| Compound | Symmetry | Case | Theory | Remark | Maximum zone-center phonon frequency (no LO-TO splitting) [cm^-1] |
|---|---|---|---|---|---|
| tellurium disulfide | C2, monoclinic | shear strain of +6.75% between the [001] and [010] directions | HSE06+D3 | without LO-TO splitting | 462 |
| CdSnS2 | P4/mmm, tetragonal | fixed CdPbS2 cell | HSEsol | without LO-TO splitting | 170 |
| TaSiC2 | R3m | - | SevenNet-0 (machine-learned potential) | without LO-TO splitting | 742 |
| ordered GaP0.8Sb0.2 | I-4m2, tetragonal | fixed In5P4Sb cell | DFT-PBEsol | without LO-TO splitting | 285 |
| ordered Mg0.8Hg0.2O | I4/m, tetragonal | - | DFT-r2SCAN | without LO-TO splitting | 621 |
| Rb2Ag2SeTe | P-6m2, hexagonal | ε_biax = -2% in the (10-10) plane | vdW-DF3-opt2 | without LO-TO splitting | 168 |
| InGaSbAs | Pm, monoclinic | - | DFT-r2SCAN | without LO-TO splitting | 232 |
| TaNb2Mo2Rh | I4mm, tetragonal | - | DFT-r2SCAN | without LO-TO splitting | 264 |